DFT results

In2Se (Cmcm)
functional: DFT (PBEsol)
volume: 25.9 Å^3/atom

V2CuGa (Pmmm)
functional: PET-MAD-S 1.6 (machine-learned potential)
remark: without LO-TO splitting
highest optical phonon frequency at Γ: 300 cm⁻¹

LuBiO3 (R-3)
functional: DFT (PBEsol)
lowest zone-centre optic mode frequency (negative when imaginary): 96.38 cm⁻¹
average κL at 300 K: 3.577 W/m·K
lattice thermal conductivity perpendicular to the c axis at 300 K: 3.790 W/m·K
lattice thermal conductivity in the c direction at 300 K: 3.151 W/m·K
κl,avg (300 K, no isotope scattering): 3.577 W/m·K

Mg2BeZn3Te6 (P3m1)
functional: DFT (PBEsol)
orientationally averaged effective hole mass (harmonic average): 0.300 m₀
VRH shear modulus G: 19.06 GPa
Young's modulus E in the Hill approximation: 50.18 GPa
C11: 73.89 GPa
C12: 30.86 GPa

Rh3Zn2Sb (P-3m1)
functional: SevenNet-l3i5 (machine-learned potential)
C11: 210.2 GPa
C12: 158.2 GPa
C13: 128.4 GPa
C33: 199.2 GPa
C44: 14.21 GPa

Sc2InAlN4 (P3m1)
functional: rSCAN
calculated direct band gap: 2.181 eV

BiSbOSe2 (Cmc21)
functional: DFT-LDA
remark: doubtful: it relaxed to a cell whose proportions differ from the given one's by over 8%
orientationally averaged effective hole mass (harmonic average): 0.467 m₀

Ga4NP3 (R3m)
functional: DFT (r2SCAN)
E_f: -0.36 eV per atom